Q: What does r²SCAN-D4//ωB97X-D3(BJ) give for gaseous CH3Cl (name: chloromethane) (remark: not checked against measurements)?
A: The adiabatic electron affinity for forming the anion as weakly bound fragments is 0.34 eV and the VDE of the anion (dissociated into weakly bound fragments) is 3.74 eV.

Task: estimate the ωB97M-V//r²SCAN+rVV10 result for the reaction Zn* + 2 HCl(g) + 2 THF(g) → Zn vacancy holding 2 H + ZnCl2(THF)2(g) at a top Zn atom (originally bonded to 3 O) on clean w-ZnO(10-10) (1.34 nm² surface cell) (remark: not checked against measurements).
Answer: energy of the overall reaction per atom removed -2.89 eV

Task: estimate the ωB97X-D3(BJ) result for gaseous MoCl5(OH)⁺ (doublet, rearranged, cation of: pentachloro(hydroxo)molybdenum).
Answer: zero-point energy 0.537 eV, minimum harmonic frequency ω_min 45 cm^-1 and largest harmonic wavenumber 3786 cm^-1

Q: What does r²SCAN + Boltzmann transport give for C54 TiSi2(001) under a thin melt-quenched Ta layer (layer of 26 atoms per nm², mean of 2 samples, 157 Å² surface cell, with a the shortest axis and c the longest) (remark: this method missed its lab check on pure metals; a learned potential made the layer; the bare face reconstructs in this cell; so thin a layer can crystallize, which makes the result depend on the cell)?
A: The degree of diffuse electron scattering, 1 - p (0 when purely specular) is 0.823, the surface-scattering contribution to the resistivity–thickness product per surface, thick-film limit, averaged over current directions is 13.52 μΩ cm nm, the thickness-normalized surface resistivity contribution, Δρ·t per surface, thick film, [100] current direction is 15.04 μΩ cm nm and the thickness-normalized surface resistivity contribution, Δρ·t per surface, thick film, [010] current direction is 11.99 μΩ cm nm.

Q: What does LC-ωPBE-D3(BJ)/SMD//B3LYP-D4 give for the hydrolytic cleavage of Si(OSiH3)(CH3)2-OSiH3 (model cluster for low-k SiOCH) at its Si–O bond with the aid of H3PO4 in aqueous medium (direct reaction in 1 M etchant without forming an adduct, 3 extra explicit solvent waters) (remark: this method missed its lab check)?
A: The Gibbs energy change ΔG for forming the prereaction complex from the separated reactants at 25 °C is 23.7 kJ mol⁻¹, the free-energy barrier from the separated reactants for forming one Si–O bond and cleaving another Si–O bond with 4 hydrogen transfers at 25 °C is 97.9 kJ mol⁻¹ and the free energy of the product complex with respect to the isolated reactants at 25 °C is 36.8 kJ mol⁻¹.

Task: estimate the B2GP-PLYP-D3(BJ)//ωB97X-D3(BJ) result for the EI fragmentation TaCl3(NH2) + e⁻ → [NH2]⁺ + TaCl3 + 2e⁻ (gas phase) (remark: not checked against measurements; a ground state's spin is unsure).
Answer: reaction threshold energy from thermochemistry at 0 K 15.19 eV

Task: estimate the rev-vdW-DF2 result for As in place of one Si atom in the top plane of the Si/Ti-terminated C54-TiSi2(131) surface (axes a < b < c) (remark: this method missed its lab check on pure metals).
Answer: substitutional incorporation energy (As source: gaseous AsH3 minus 3/2 H2, Si sink: crystalline Si) -1.61 eV and E_seg (vs. equivalent site 4.6 Å deep, negative when this site is preferred) -0.74 eV

Q: What does HSE06 (relaxed in HSE06) give for substitutional Cl at the O site in a-InGaZnO with In:Ga:Zn = 4:1:1 (n-type limit (E_F at the CBM), chemical potentials set by ½Cl2 and ½O2, original first shell of the O site: Zn at 1.96 Å, In at 2.09, 2.14 and 2.20 Å) (remark: a learned potential made the glass; not checked against measurements; one site in one model; the ion has left its site, so it's more like an interstitial near a neutral vacancy; includes a lasting rearrangement of the glass)?
A: The formation energy at charge -1 is 3.60 eV.